According to PBEsol+DMFT at 600 K with no U on the anions, Nb₂Cu₃O₈ (space group P1̄, #2) (double counting: following, bands: pbesol, kelvin: 600) has a proportion of states on the magnetic ions at the poorer edge of the DMFT band gap, defined as 0 if the gap is absent or set by a broad band of 33 %.